Calculated properties

With r²SCAN, we obtain for an O atom (bonded to 2 In and 1 Ga; 2.95 Å from the defect) at interstitial H (charge +1; as a hydroxyl; nearest metals Zn at 2.3 Å, Ga at 2.5 Å, In at 2.6 Å, Zn at 2.8 Å and In at 2.9 Å) in amorphous InGaZnO4 of low density (5.53 g/cm³) (remark: such values missed their lab check; a learned potential made the glass) a ¹⁷O quadrupole coupling constant (C_Q) of 4.66 MHz and an asymmetry parameter of the nuclear quadrupole interaction of 0.38.